Simulation summary

PdGeSe (Pca2₁) by r2SCAN+rVV10 => modulus of elasticity in shear 58 GPa, tensile modulus 148 GPa
CoNiAl₂ (P4/mmm) by r2SCAN meta-GGA => modulus of elasticity in shear 104 GPa, tensile modulus 262 GPa
K₂PdS₂ (Immm) by HSE06 hybrid DFT => calculated smallest valence-to-conduction band separation at the same k-point 2.79 eV
SmMoO₄Cl (C2/m) by HSE06 hybrid DFT (remark: 4f levels left out) => calculated band-gap energy 4.05 eV